Simulation summary

| Crystal | Functional | Remark | Bond dissociation energy at 0 K [eV] |
|---|---|---|---|
| the gas-phase dissociation BCl2(NMe2) → BCl(NMe2) + Cl | ωB97M-V//ωB97X-D3(BJ) | not checked against measurements | 5.25 |